Computed values

Task: estimate the PBEsol+DMFT result for MoLiPO [Pmma, orthorhombic] (biaxial ε_∥ = -2.4%, (100) plane).
Answer: theoretical band gap 0.0 eV

Task: estimate the GGA-PBEsol result for Al4RhCoIr [Amm2, orthorhombic] (biaxial ε_∥ = +1%, (001) plane).
Answer: theoretical band gap 0.0 eV

Q: What does HSE06+D3(BJ) give for CF3I [Cmce, orthorhombic]?
A: The theoretical band gap is 4.7 eV.

Task: estimate the HSE06 hybrid DFT result for Na2ZnCdAs2 [P-4m2].
Answer: density 4.660 g/cm³, mean distance to the nearest neighbour 2.802 Å, lattice constant a 4.303 Å, lattice constant c 7.190 Å and mean distance from the Na site to its 18 nearest neighbours 3.624 Å